formula & case & method & remark & log10[uptake rate on W(110) / uptake rate on Si3N4] at 150 °C \\
\hline
bare W(110) versus amorphous Si3N4 with 4.3 NH2 and 4.3 NH per nm² & initial uptake of HfI4 after the inhibitor trimethoxy(propyl)silane (100 Pa; a layer with a one-molecule gap in each cell wherever it stays), precursor at 10 Pa & transition-state theory on optB88-vdW//r²SCAN+rVV10 (no better than guessing on published processes) & r2SCAN+rVV10 missed its lab check on sticking probabilities; first steps on ideal surfaces, not a film's selectivity; one patch of a glass that a learned potential made; the slab has a lower form; this approach missed its lab check on selectivity & 0.0 \\